Calculated properties

Task: estimate the PBE result for Au2CuSn3 (space group Cmc21, no. 36) (+2% (001) biaxial strain).
Answer: lattice parameter a 4.421 Å, cell parameter along the b axis 23.14 Å, unit-cell parameter c 5.386 Å, theoretical density 9.808 g/cc, average nearest-neighbor distance ⟨dNN⟩ 2.762 Å and minimum first-shell coordination distance d_min of Au 2.689 Å

Q: What does r²SCAN give for litharge (PbO)?
A: The electron effective mass m* is 0.32 mₑ.

Task: estimate the PET-OMat-S (machine-learned potential) result for NdBC (space group I4mm, no. 107).
Answer: ΔEf 0.11 eV atom⁻¹

Task: estimate the PBEsol result for KFe2P2 (space group I4/mmm, no. 139).
Answer: ΔEf -0.57 eV atom⁻¹

Task: estimate the PET-OMat-S (machine-learned potential) result for ordered In0.75Ga0.25Te0.875S0.125 (space group Amm2, no. 38) (uniaxial strain ∥ [100]: +2%, transverse dimensions constant).
Answer: energy relative to the unstrained structure 2.018 meV atom⁻¹ and σ (uniaxial, tension positive) 1.004 GPa

Q: What does PET-MAD-S 1.6 (machine-learned potential) give for Pb3Sn2ZnSe6 (space group P4mm, no. 99)?
A: The wavenumber of the lowest-lying optical phonon at the Brillouin zone centre (negative if imaginary) is -125.5 cm-1.

Task: estimate the LDA result for ordered TiGa0.5Al0.5 (space group P4/mmm, no. 123) (+1.5% (001) biaxial strain).
Answer: volume per atom 15.2 Å³ per atom

Task: estimate the PBE result for ordered NaTa0.5Nb0.5O3 (space group R3, no. 146) ((0001) in-plane biaxial strain of +1.5%, no out-of-plane cell relaxation) (remark: doubtful).
Answer: reciprocal of the direction-averaged inverse hole effective mass 2.855 mₑ

Q: What does PBEsol give for ordered ZnSn0.5Ge0.5O3 (space group R3, no. 146) (remark: doubtful)?
A: The reciprocal of the direction-averaged inverse hole effective mass is 2.612 mₑ.

Task: estimate the PBE result for PdAuSn2 (space group P-3m1).
Answer: volume per atom 22.0 Å³ per atom

Task: estimate the rev-vdW-DF2 result for CrSSe (space group P2/m, no. 10) (remark: doubtful).
Answer: ΔEf -0.51 eV atom⁻¹

Task: estimate the r²SCAN result for Nb2Ti3W3N8 (space group P3m1, no. 156) (+3% (0001) biaxial strain).
Answer: volume per atom 10.7 Å³ per atom

Q: What does PBEsol give for CdZnO2 (space group P3m1)?
A: The volume per atom is 13.9 Å³ per atom.

Q: What does PBE give for TiTaAl4 (space group F222, no. 22)?
A: The volume per atom is 16.8 Å³ per atom.

Q: What does SevenNet-l3i5 (machine-learned potential) give for PbHfO2S (space group P4/mmm, no. 123) (at 3 GPa)?
A: The volume per atom is 17.1 Å³ per atom.

Q: What does RPBE give for ordered Zn0.5Cd0.5Bi2O6 (space group Pm, no. 6) (-0.8% (100) biaxial strain) (remark: doubtful: the gap is so narrow that the bands may be crossed or inverted)?
A: The calculated Eg is 0.06 eV.